Formula; Symmetry; System; Functional; Remark; Substitution energy E_sub [eV]
stannite-type Cu2HgSiTe4; -; As dopant on a Te site, 1 in 16; HSE06 hybrid DFT; -; 1.03
fluorite-type PtSn2; #225; Ca dopant on a Pt site, 1 in 8; PET-OMat-S (machine-learned potential); -; 1.94
intermetallic ZrMoZn4; #216; Mn dopant on a Mo site, 1 in 4; r2SCAN meta-GGA; -; -0.25
Sn3GeSi2; Cm; Pb substituting for Sn (site 2 of 6), 1 in 18; HSE06 hybrid DFT; -; 0.55
YMn7O12 (yttrium manganese oxide); #204; Pb dopant on a Mn site (4-fold site), 1 in 14; DFT (PBEsol); not the ground state; 1.93
TiPdSi (titanium palladium silicide); #62; Pt dopant on a Pd site, 1 in 8; SevenNet-l3i5 (machine-learned potential); -; -0.48
L12 Ni3Sn; Pm-3m; Cu substituting for Ni, 1 in 24; MS-PBEl; doubtful: it includes the strain energy of another functional's geometry; 0.18
NbS; P-3m1; Bi substituting for Nb, 1 in 18; DFT (PBEsol); -; 4.51
In3Al3NP5; P3m1; Si substituting for Al (site 1 of 3), 1 in 9; optB88-vdW; doubtful: it includes the strain energy of another functional's geometry; 1.49
In5Ga2P7 (indium gallium phosphide); #1; Sn dopant on an In site (site 3 of 5), 1 in 10; HSE06 hybrid DFT; doubtful: it includes the strain energy of another functional's geometry; 1.62
SiN2; Pa-3; F substituting for N, 1 in 16; DFT (PBEsol); -; 0.07
intermetallic NbRh; #123; Na dopant on a Nb site, 1 in 16; r2SCAN meta-GGA; doubtful; 2.28
Y6Si2SbTe3; #2; In dopant on a Si site, 1 in 6; HSE06 hybrid DFT; doubtful: it includes the strain energy of another functional's geometry; 1.50
intermetallic Ru6NiAl7; #148; Zn dopant on an Al site (next to 1 Ni and 7 Ru), 1 in 14; r2SCAN+SOC; doubtful: it includes the strain energy of another functional's geometry; 1.71
Hf2ZrTi2S10; P3m1; In substituting for Ti (site 1 of 2), 1 in 6; r2SCAN+rVV10; -; 3.59
InS; Pnnm; Hf substituting for In, 1 in 16; PET-MAD-S 1.6+D3(BJ) (machine-learned potential); -; -1.28